| crystal | system | functional | result |
|---|---|---|---|
| third transition state in the aqueous cleavage of the Ge-O bond of GeF3-OGe(OH)3 (a cluster model of GeO2) by H2O2 (keeping its O-O bond) | 3 further explicit waters, etchant at 1 mol/L, associative path; at this point: Ge-O forms | ωB97M-V/SMD//B3LYP-D4 | Wiberg bond index of the Ge–O bond to the leaving group 0.68; IAO atomic charge at the Ge centre 1.84 e; IAO partial charge of the leaving oxygen atom -0.93 e; Wiberg bond index of the forming Ge–O bond 0.08 |
| third transition state in the aqueous cleavage of the Ge-O bond of GeCl(OH)2-OGeH3 (a cluster model of GeO2) by acid hydrolysis with H3O⁺ | 3 further explicit waters, etchant at 1 mol/L, associative path; at this point: Ge-O breaks | ωB97M-V/SMD//B3LYP-D4 | Wiberg bond index of the Ge–O bond to the leaving group 0.19; IAO atomic charge at the Ge centre 1.59 e; IAO partial charge of the leaving oxygen atom -0.81 e |